Computed values

Within SevenNet-l3i5 (machine-learned potential), Zr$_5$TiGa$_2$C$_2$ (space group Amm2) is found to have a compression modulus of 119 GPa.

Within PET-OMat-S (machine-learned potential), ZnScAlSnN$_4$ (space group Pm) is found to have a compression modulus of 141 GPa.

Within PET-OMat-S+D3(BJ) (machine-learned potential), K2AlGaSe4 (space group C2) is found to have a compression modulus of 19 GPa.

Within MACE-MPA-0 (machine-learned potential), Ni$_2$Pt$_2$Al$_5$Si$_3$ (space group Fmm2) is found to have a compression modulus of 136 GPa.

HfPdCu (space group P4/mmm) was studied in GGA-PBEsol, where its compression modulus equals 169 GPa.

Within SevenNet-l3i5 (machine-learned potential), PdGaAl (space group I4mm) is found to have a compression modulus of 129 GPa.

Within SevenNet-0 (machine-learned potential), Hf$_2$PtGe$_2$ (space group C2/m) is found to have a compression modulus of 142 GPa.

EuGa (space group C2/m) was studied in GGA-PBEsol, where its compression modulus equals 43 GPa.

Within PET-OMat-S (machine-learned potential), Mg$_3$Ag$_3$Zn$_2$ (space group Immm) is found to have a compression modulus of 64 GPa.

MnFeCo$_2$ (space group P4/mmm) was studied in MEAM (force field), where its compression modulus equals 198 GPa.

Within r²SCAN, CdSc$_2$In (space group C2/m) is found to have a compression modulus of 74 GPa.

SrCa$_2$Ga$_2$ (space group P4/mbm) was studied in GGA-PBEsol, where its compression modulus equals 30 GPa.